Simulation summary

1. LuScB2O6 [No. 148], neutral missing scandium atom (VSc), 40-site supercell: HSE calculated widest gap near the Fermi level 5.039 eV, calculated gap between filled and empty levels 0.000 eV, net spin moment of the cell 3 μB, largest spin moment on one atom 0.349 μB
2. PbSn2Te3 [No. 71], (100)-oriented surface, 11.2 Å thin film: r²SCAN electron affinity 4.26 eV
3. TiPd2Sn, (110) surface slab, t ≈ 9 Å, outermost Pd atoms replaced with Fe: GGA-PBEsol (remark: doubtful) mean distance to the nearest neighbour 2.501 Å, height between the outermost atoms 7.095 Å, distance from a replaced site to the nearest atom of the rest of the film 2.281 Å
4. MoCr, (010) surface slab, roughly 11 Å in thickness, corresponding to a {110} face of the cubic parent: LDA density of states within about 0.2 eV of the Fermi level 0.978 states/eV per atom
5. GeCr2VSe6 [No. 146]: GGA-PBEsol lattice constant a 6.394 Å, lattice constant c 16.85 Å, density 5.856 g/cm³, mean distance to the nearest neighbour 2.489 Å, mean distance from Se to its 4 nearest neighbours 2.537 Å
6. CaRu2O6 [No. 162]: r²SCAN volume 12.5 Å³ per atom
7. MnSe [P4/nmm]: rVV10 density of states within about 0.4 eV of the Fermi level 0.155 states/eV per atom, largest spin moment on one atom 3.643 μB
8. V3GaC [Cmcm], (110) surface, 8.5 Å film: r²SCAN density of states within about 0.2 eV of the Fermi level 0.731 states/eV per atom
9. Pt4LiCu11 [No. 38], closely spaced impurity pair: HSE (remark: doubtful: it includes the strain energy of another functional's geometry) interaction energy of the pair (negative for attraction) 0.047 eV
10. Sc4GaAl3N8 [No. 8], magnesium substitutional on scandium (MgSc) (site 4 of 4), 1-in-8 replacement: HSE (remark: doubtful: it includes the strain energy of another functional's geometry) substitution energy 4.34 eV
11. CoNi3Ge4 [No. 6]: LDA density of states within about 0.4 eV of the Fermi level 0.375 states/eV per atom
12. LaZn2In [No. 51], (001)-oriented surface, 7.7 Å thin film: HSE (remark: doubtful: it includes the strain energy of another functional's geometry) surface energy 0.66 J/m²
13. Ag8Al3 [No. 12], neutral missing aluminum atom (VAl) (next to 12 Ag), 33-site supercell: MS1 density of states within about 0.4 eV of the Fermi level 0.279 states/eV per atom
14. Hg3CdS2Te2 [No. 8]: HSE03 calculated band gap 0.00 eV
15. MgScNi [No. 189]: optPBE-vdW volume 17.8 Å³ per atom
16. tetragonal strontium hafnate, magnesium substitutional on strontium (MgSr), 1-in-6 replacement: SCAN+rVV10 (remark: doubtful: it includes the strain energy of another functional's geometry) substitution energy 3.06 eV
17. Y2IrSi2 [No. 127], (100)-oriented surface, 12.9 Å thin film: r2SCAN+SOC work function 3.34 eV
18. SrMo6PS7 [No. 148], far configuration: GGA-PBEsol density of states within about 0.4 eV of the Fermi level 0.559 states/eV per atom
19. Pb2SeTe [No. 10], (110)-oriented surface, 11.5 Å thin film: HSE12 ionization potential 5.11 eV
20. Be2Hf [P6/mmm], (11-20) surface, 15.1 Å film: MS0 work function 4.29 eV
21. WMoSi3C5 [No. 160], boron substitutional on carbon (BC) (next to 1 Mo and 3 Si), 1-in-20 replacement: r²SCAN lattice constant a 3.115 Å, lattice constant c 40.88 Å, mean distance from the doped site to its 4 nearest neighbours 1.987 Å, change in volume per atom 0.804 %
22. Sr2Ir3AgSn4 [No. 115]: r2SCAN+SOC density of states within about 0.4 eV of the Fermi level 0.585 states/eV per atom
23. YScSe2 [No. 123], chlorine substitutional on selenium (ClSe) (next to 2 Sc and 4 Y), 1-in-16 replacement: r²SCAN lattice constant a 3.976 Å, lattice constant c 5.646 Å, mean distance from the doped site to its 6 nearest neighbours 2.954 Å, change in volume per atom -0.133 %
24. Fe4Co3 [No. 139], (100)-oriented surface, 5.6 Å thin film: HSE (remark: doubtful: the cells may be in different spin or electronic states, so their differences needn't come from the stated change) work function 3.67 eV
25. HfNbSn2S8 [No. 6], 2D sheet, 1L: MS-PBEl calculated band gap 0.00 eV
26. La2Pd6B [No. 166]: HSEsol density of states within about 0.2 eV of the Fermi level 0.215 states/eV per atom
27. BaSr2Pd [Cmcm]: MACE-MPA-0 (machine-learned potential) (remark: without LO-TO splitting) top optical phonon 114 cm⁻¹
28. Ti4Al7Ge [No. 2], closely spaced impurity pair: r²SCAN density of states within about 0.4 eV of the Fermi level 0.475 states/eV per atom, interaction energy of the pair (negative for attraction) 0.215 eV
29. SiSn [No. 69], neutral tin-on-silicon antisite defect (SnSi), supercell size: 48 atoms, chemical potential limit: Si-rich: mBEEF (remark: doubtful: it includes the strain energy of another functional's geometry) defect formation energy -0.71 eV
30. Ag4CuIn [P4/mmm], (110) surface, 6.3 Å film: HSE (remark: doubtful: it includes the strain energy of another functional's geometry) surface energy 0.81 J/m²
31. A15 V3Pd, titanium substitutional on vanadium (Ti_V), 1-in-24 replacement: r²SCAN density of states within about 0.4 eV of the Fermi level 1.233 states/eV per atom
32. PbSnO3 (lead metastannate) [No. 161]: GGA-PBEsol energy of formation -1.50 eV per atom